Ba2AgAuIn (space group Pmmn), (2,2) superlattice / DFT-r2SCAN / calculated density: 7.379 g/cc / mean nearest-neighbour distance: 3.162 angstrom / a: 4.822 angstrom / b lattice parameter: 6.544 angstrom / lattice parameter c: 19.81 angstrom / mean Ag–neighbor distance (10 nearest neighbors): 3.352 angstrom
Ga4Se4TeS (space group Imm2), 1 + 1 superlattice / DFT-r2SCAN / volume per atom: 28.4 Å^3/atom
AlSb (space group P4_2/mnm) / sX-LDA / calculated band gap Eg: 1.00 eV [experimental value: AlSb (F-43m): band gap 1.65 eV (300 K)]
Ir2SnGe (space group Pmma), (1,1) superlattice / optB88-vdW (remark: doubtful: it includes the strain energy of another functional's geometry) / E_f: -0.18 eV per atom
CuSiAsTe (space group R3m) / OFR2 (remark: doubtful: it includes the strain energy of another functional's geometry) / E_f: -0.01 eV per atom
MgCdTeSe (space group P4/mmm), (3,3) superlattice / DFT-HSE06 / mean density of states in a window of roughly ±0.4 eV centred on EF: 0.056 states/eV per atom
Mg4NiPdAl2 (space group P-6m2), (1,1) superlattice / DFT-PBEsol / E_f: -0.36 eV per atom
Li2TiCrSe4 (space group P2/m) / DFT-HSE06 / maximum local spin moment: 3.196 Bohr magnetons